Task: estimate the PBEsol on r²SCAN+rVV10 geometries result for a substrate-free HfO2 film with a thickness of 6 cation layers, cut parallel to the (001) plane of the polar Pca21 crystal (polarization axis c, 1×2 in-plane supercell with 2 OH⁻ bound to the positively poled face and 2 H⁺ to the negatively poled face, 1 Ce replacing Hf per 52 Å² in the latter's outermost cation layer) (remark: the same calculation in r2SCAN+rVV10 missed its lab check; includes a lasting rearrangement of the host with the dopants in the middle).
Answer: segregation energy from the film's middle (negative if favorable) -0.920 eV per Ce